Compound & Symmetry & Case & Theory & Remark & Result \\
\hline
vacant N site near the interface of SiO2 on Si3N4 & - & layer: amorphous Si3N4, distance from interface 1: 3.1 Å, bonded atoms: 3 Si & r²SCAN & one site in one model; one charge is only metastable; the glass itself may hold the carrier; the same calculation in HSE06 missed its lab check & defect level (+3/+2) above EV of a-Si3N4 -0.14 eV; defect level (+3/+1) above EV of a-Si3N4 -0.31 eV; defect level (+2/+1) above EV of a-Si3N4 -0.48 eV \\
Hf(NMe2)4 adsorbed on fluorinated monoclinic HfO2(001), with 7.6 bridging F per nm² & - & coverage 0.95 per nm², intact & r²SCAN+rVV10 & one of several forms of this termination; the surface is metastable, as it has a lower form & minimum Hf-F distance between adsorbate Hf and surface F 2.40 Å; minimum N-Hf distance between adsorbate N and surface Hf 2.25 Å; minimum Hf-O distance between adsorbate Hf and surface O 2.16 Å; largest change in Hf-N bond length on adsorption 0.291 Å; largest change in C-N bond length on adsorption 0.042 Å; largest change in C-H bond length on adsorption -0.014 Å \\
amorphous indium gallium zinc oxide with an atomic ratio of In:Ga:Zn = 3:1:2 & - & O atom (bonded to 1 In, 1 Ga and 2 Zn; 3.51 Å from the defect) at interstitial H (charge +1; as a hydroxyl; nearest metals Zn at 2.3 Å, Zn at 2.4 Å, In at 2.6 Å, In at 2.6 Å and In at 2.8 Å) & r²SCAN & such values missed their lab check; a learned potential made the glass & ¹⁷O quadrupole coupling constant (C_Q) -2.41 MHz; EFG asymmetry parameter η 0.53 \\
reaction PFCl2(g) → PCl2(g) + F(g) & - & - & r²SCAN-D4//ωB97X-D3(BJ) & not checked against measurements & 0 K bond dissociation energy 4.91 eV \\
the gas-phase dissociative electron attachment e⁻ + P(OEt)2 → P(OEt) + OEt⁻ & - & - & r²SCAN-D4//ωB97X-D3(BJ) & not checked against measurements & reaction threshold energy from thermochemistry at 0 K 1.86 eV \\
gaseous ZrI(OMe)3 & - & - & PBE0-D3(BJ) & - & d(Zr-I), centre to ligand 2.777 Å; d(Zr-O), centre to ligand 1.902 Å; intrinsic atomic orbital (IAO) charge of the central Zr atom 1.46 e; net atomic charge of the central zirconium atom by Bader partitioning 2.52 e \\
amorphous SiO2 with 4.1 Si-CH3 per nm² & - & etch step (*O)2Si(CH3)2 + HF(g) + HF(g) → (*O)2SiF(CH3) + CH4(g) + HF(g) (HF replacing CH3, with a second HF as the proton's relay), at the Si that starts bonded to O at 1.64, O at 1.65, C at 1.84 and C at 1.85 Å, whose 1.85 Å bond breaks, 1.45 nm² cell & rev-vdW-DF2//r²SCAN+rVV10 & r2SCAN+rVV10 missed its lab check on barriers; may include the release of crowding strain; one patch of a glass that a learned potential made; one site of one small amorphous model & activation energy from the adsorbed state 1.93 eV; ΔE‡ measured from the separated reactants 1.06 eV; energy barrier for the back reaction from the adsorbed product complex 3.08 eV \\
Co(CH2CHCH) on Si-terminated CoSi2(111) & - & - & optB88-vdW//rev-vdW-DF2 & the same calculation in rev-vdW-DF2 missed its lab check & ΔEf (vs. Co(s), CH4(g), H2(g)) 2.52 eV \\
β-silicon nitride & P63/m & yttrium at the silicon position (YSi), charge 0, spin 1/2, about Cs symmetry, nucleus: Si with 4 N at 1.73 to 1.75 Å, 3.32 Å from the atom with the most spin, mean of 4 alike & r²SCAN on HSE06 geometries & - & Voronoi spin population of the atom 0.000 electrons \\
N on O's site in amorphous In-Ga-Zn oxide (In:Ga:Zn = 2:1:2) & - & at an O site originally bonded to Ga at 1.94 Å, Zn at 1.98 Å, Zn at 1.99 Å, In at 2.22 Å, Fermi level at the conduction band minimum, against ½N2 and ½O2 & HSE & a learned potential made the glass; not checked against measurements, and a related check on crystals missed; a single hole may be bound too weakly; one site in one model; includes a lasting rearrangement of the glass & charged-state formation energy (q = 0) 4.93 eV \\
Si(111), with one Cl on each top Si atom & - & etch step H(g) → H (on the site's own Si), with the surface's Si-Si (the named bond) parted (the first reaction of H• near the Si-Si back bond of (*Si)2SiCl2; once the site has reacted with 1 Cl2), 1.15 nm² cell & RPBE//r²SCAN+rVV10 & not checked against measurements; an adsorbed atom starts beneath the surface; includes the strain of a crowded layer & adsorption energy E_ads prior to reaction, with negative values for exothermic adsorption 0.07 eV \\
C solute atom in the [001]-tilt Σ5 (310) symmetric grain boundary of bcc Nb & - & 0.86 nm² per solute atom & GGA-PBEsol & the same calculation in r2SCAN missed its lab check; the two sides sheared, so it depends on the coverage & min E_seg vs. interstitial solute in bulk Nb (E_seg < 0: segregation favored) -1.33 eV \\